{"formula": "hafnium-doped zinc blende Al0.67Sc0.33N, 12.5% of cation sites, with vacancy compensation on 4.17% of cation sites", "case": "zero stress, one Al24Sc16Hf6N48 special quasirandom structure (SQS)", "xc": "DFT-PBEsol", "remark": "the same calculation in HSE06 missed its lab check", "calculated band-gap energy (counting any defect levels) [eV]": 1.43}
{"formula": "rutile TiO2", "case": "(100) film clamped to the lattice of SnO2, space group Pnn2", "xc": "DD-PBE0 on r2SCAN+rVV10 geometries", "remark": "not checked against measurements", "calculated band-gap energy [eV]": 3.45}
{"formula": "polar orthorhombic (Pca21) ZrO2 with Er on 6.25% of the cation sites and compensating vacancies on 1.56% of the O sites", "case": "(111) thin film under +2% biaxial strain, one quasirandom Zr30Er2O63 supercell", "xc": "DFT-PBEsol", "remark": "not checked against measurements; 4f levels left out", "calculated band-gap energy (counting any defect levels) [eV]": 3.42}
{"formula": "(Mg, Ti) co-doped layered hexagonal AlN with 12.5% Mg and 12.5% Ti on the cation sites, layers held flat", "case": "zero stress, one Al36Mg6Ti6N48 special quasirandom structure (SQS)", "xc": "r2SCAN+rVV10", "remark": "the same calculation in HSE06 missed its lab check", "calculated band-gap energy (counting any defect levels) [eV]": 1.39}